First-principles data

strontium titanium aluminum oxide (Sr₂TiAlO₆) (space group Fm3̄m, No. 225) by MACE-MPA-0 (machine-learned potential) → bulk modulus 152 GPa
yttrium niobium oxide (YNbO₄) (space group I4₁/amd, No. 141) by PET-MAD-S 1.6+D3(BJ) (machine-learned potential) → bulk modulus 135 GPa
InGaV2O8 (space group C2/m) by PBEsol → bulk modulus 92 GPa
iridium bismuth telluride (IrBiTe) (space group P2₁3, No. 198) by r2SCAN → bulk modulus 120 GPa
Sc2InYN4 (space group Cmmm) by r2SCAN → bulk modulus 192 GPa
SnHf₂SiO₈ (space group C2/m, No. 12) by PET-OMAD-S (machine-learned potential) → bulk modulus 216 GPa
TaAs (space group I41md) by PBEsol → bulk modulus 192 GPa
Zr₂VMn intermetallic (space group R3̄m, No. 166) by SevenNet-l3i5 (machine-learned potential) → bulk modulus 120 GPa
AlPd₂Ga intermetallic (space group Cmcm, No. 63) by PBEsol → bulk modulus 165 GPa
InNi2Si2 (space group I4/mmm) by PET-OMat-S (machine-learned potential) → bulk modulus 109 GPa
Cd₅PbSSe₅ (space group R3, No. 146) by PET-MAD-S 1.6 (machine-learned potential) → bulk modulus 41 GPa
TaMoIr₂ intermetallic (space group Pmmm, No. 47) by PBEsol → bulk modulus 319 GPa
Sc₄As₃S (space group Cmmm, No. 65) by PET-MAD-S 1.6 (machine-learned potential) → bulk modulus 85 GPa
barium strontium tin telluride (BaSr₃Sn₂Te₆) (space group Cm, No. 8) by r2SCAN → bulk modulus 34 GPa
ZrVW intermetallic (space group P4/nmm, No. 129) by MACE-MPA-0 (machine-learned potential) → bulk modulus 146 GPa
vanadium iridium silicide (VIrSi) (space group F4̄3m, No. 216) by PET-OMat-S (machine-learned potential) → bulk modulus 176 GPa
Al₂BNP₂ (space group Cm, No. 8) by PBEsol → bulk modulus 134 GPa
BiInO3 (space group R3c) by PBEsol → bulk modulus 105 GPa
francium sulfide (Fr₂S₃) (space group Cmc2₁, No. 36) by PET-MAD-S 1.6+D3(BJ) (machine-learned potential) → bulk modulus 15 GPa
La2Ni2GeSi (space group P-6m2) by r2SCAN → bulk modulus 94 GPa
HgZn₃S₃Se (space group R3m, No. 160) by PET-OMAD-S (machine-learned potential) → bulk modulus 67 GPa
yttrium aluminum antimonide (Y₃AlSb₄) (space group R3m, No. 160) by SevenNet-0 (machine-learned potential) → bulk modulus 38 GPa
Ti₃TeO₅ (space group P31m, No. 157) by SevenNet-0+D3(BJ) (machine-learned potential) → bulk modulus 41 GPa
lithium magnesium zinc arsenide (Li₂MgZnAs₂) (space group P4̄m2, No. 115) by PBEsol → bulk modulus 42 GPa
titanium vanadium molybdenum carbide (TiV₃Mo₂C₃) (space group P3m1, No. 156) by MACE-MPA-0 (machine-learned potential) → bulk modulus 249 GPa
CaLaIr₂ intermetallic (space group Fm3̄m, No. 225) by SevenNet-0 (machine-learned potential) (remark: doubtful: the cell is unstable against strain in DFT) → bulk modulus 95 GPa
AgCuGa₄ intermetallic (space group P4/mmm, No. 123) by MACE-MPA-0 (machine-learned potential) → bulk modulus 61 GPa
thallium indium bismuth sulfide (TlInBi₂S₄) (space group R3̄m, No. 166), (1,1) superlattice by PBEsol → bulk modulus 46 GPa
NbCu intermetallic (space group P6₃/mmc, No. 194) by PET-MAD-S 1.6 (machine-learned potential) (remark: doubtful: it relaxed to a cell whose proportions differ from the given one's by over 8%) → bulk modulus 144 GPa
potassium thallium lead bromide (KTlPb₂Br₆) (space group R3, No. 146) by PET-MAD-S 1.6 (machine-learned potential) → bulk modulus 17 GPa
InSbO₃ (space group R3m, No. 160) by PET-OMat-S (machine-learned potential) → bulk modulus 69 GPa
Li₂CaCl₂Br₂ (space group Cmmm, No. 65) by PET-MAD-S 1.6 (machine-learned potential) → bulk modulus 22 GPa